{"formula": "cubic Ti2NbIn (110) surface", "sg": "Fm-3m", "case": "11.6 Å thick film", "xc": "MS-PBEl", "electronic DOS in a window of about ±0.2 eV centered on the Fermi energy [states/eV per atom]": 1.085}
{"formula": "trigonal Pt2AuSn6 (10-10) surface", "sg": "P-31m", "case": "5.8 Å thick film", "xc": "LDA", "electronic DOS in a window of about ±0.2 eV centered on the Fermi energy [states/eV per atom]": 0.448}
{"formula": "TaNb2C3", "sg": "P4/nmm", "case": "(100) surface, 4.7 Å film", "xc": "r²SCAN", "electronic DOS in a window of about ±0.2 eV centered on the Fermi energy [states/eV per atom]": 0.574}
{"formula": "V5Mn6Ge", "sg": "Cmmm", "case": "(010) surface, 6.0 Å film", "xc": "r²SCAN", "remark": "doubtful", "electronic DOS in a window of about ±0.2 eV centered on the Fermi energy [states/eV per atom]": 0.757, "degree of spin polarisation around EF [%]": -28.52, "maximum site-projected spin moment [μB]": 3.517}
{"formula": "tetragonal CaRhGeSi2 (100) surface", "sg": "I4mm", "case": "4.2 Å thick film", "xc": "HSE06", "remark": "doubtful", "electronic DOS in a window of about ±0.2 eV centered on the Fermi energy [states/eV per atom]": 0.305}
{"formula": "SrPdIn", "sg": "P-62m", "case": "(10-10) surface, 13.0 Å film", "xc": "r²SCAN+D3(BJ)-ATM", "remark": "doubtful", "electronic DOS in a window of about ±0.2 eV centered on the Fermi energy [states/eV per atom]": 0.564}
{"formula": "trigonal Co2Pt3Ni (0001) surface", "sg": "P-3m1", "case": "19.3 Å thick film", "xc": "r²SCAN", "electronic DOS in a window of about ±0.2 eV centered on the Fermi energy [states/eV per atom]": 0.869, "degree of spin polarisation around EF [%]": -63.95, "maximum site-projected spin moment [μB]": 2.147}
{"formula": "Ti3CN2", "sg": "Cmcm", "case": "(001) surface, 8.5 Å film", "xc": "N12", "electronic DOS in a window of about ±0.2 eV centered on the Fermi energy [states/eV per atom]": 0.337}